Formula	System	Functional	Remark	Result
ZB InP	V_In–Se_P center, ground-state structure at each charge state q	HSE06	the spin is unsure	defect relaxation volume for q = 0 -2.7 Å^3; lowest (most negative or least positive) strain derivative of the formation energy among defect orientations, (001) biaxial tension, q = 0 -4 meV/%; (dE_f/dε_∥)_max over orientations, (001) biaxial strain, tension positive, q = 0 18 meV/%; strain sensitivity of the defect formation energy under [110] uniaxial tensile stress, signed minimum over orientations (q = 0) -16 meV/%; highest slope of formation energy vs. tensile strain among defect orientations, uniaxial stress along [110], charge 0 16 meV/%
cubic CdTe	point defect I_Te, ground-state structure at each charge state q	DD-r2SCAN	not checked against measurements	relaxation volume in charge state +1 with the Fermi level at the valence band maximum 14.2 Å^3; trace of the relaxation volume tensor for q = +1, E_F at the CBM 27.6 Å^3; sensitivity of the defect formation energy to biaxial tensile strain in the (001) plane, charge state +1, electron chemical potential at the VBM -24 meV/%; strain derivative of the defect formation energy under uniaxial tension along [110], charge state +1, Fermi level at the VBM -12 meV/%